[HSE] w-AlN, substitutional Hf on the Al site complexed with an Al vacancy, charge 0, spin 1, about Cs symmetry, nucleus: N with 4 Al at 1.89 to 1.90 Å, 2.9 Å from the atom with the most spin, mean of 2 alike: ¹⁴N A-tensor eigenvalue of smallest magnitude = 0.91 MHz, ¹⁴N principal hyperfine coupling constant (middle by magnitude) = 0.92 MHz, principal ¹⁴N hyperfine coupling constant of largest magnitude = 4.25 MHz, part of the ¹⁴N hyperfine constant a_iso due to core-electron spin polarization = -1.01 MHz
[HSE] c-BN, interstitial H atom complexed with an interstitial H atom, charge +1, spin 1/2, about C3v symmetry, nucleus: N with 1 H at 0.98 Å and 3 B at 1.54 Å, 3.71 Å from the atom with the most spin (remark: this charge is never the stable one): ¹⁴N A-tensor eigenvalue of smallest magnitude = 4.32 MHz, ¹⁴N principal hyperfine coupling constant (middle by magnitude) = 4.32 MHz, principal ¹⁴N hyperfine coupling constant of largest magnitude = 8.41 MHz, part of the ¹⁴N hyperfine constant a_iso due to core-electron spin polarization = -1.18 MHz